Calculated properties

Crystal & Space group & System & Theory & Result \\
\hline
LaNi$_{2}$Al$_{5}$ & Immm, #71 & Mn replacing Ni, 1 out of 8 & DFT-LDA & electronic DOS in a window of about ±0.4 eV centered on the Fermi energy 0.397 states/eV per atom; electron spin polarization in an energy window around E$_{F}$ -8.12 %; total magnetic moment per cell 1.949 μ_B; max. atomic spin moment m$_{s}$ 2.326 μ_B \\
ZrIr & P21/m & neutral Ir vacancy (11-fold site), 32-atom cell & r2SCAN meta-GGA & avg. 1NN radial relaxation around the defect (+ outward, − inward) 0.007 Å; max. displacement of host atoms 0.176 Å \\